Compound; Symmetry; Theory; Result
monoclinic CaLaZnSbO6; Cm, no. 8; r2SCAN meta-GGA; energy of formation -2.54 eV per atom
Ca2TeH2; I4/mmm; PET-MAD-S 1.6 (machine-learned potential); "shear modulus (Hill average) 32.00 GPa; Young's modulus (Hill average) 76.69 GPa; elastic constant C11 124.3 GPa; elastic constant C12 2.11 GPa; elastic constant C13 17.77 GPa; elastic constant C33 66.67 GPa"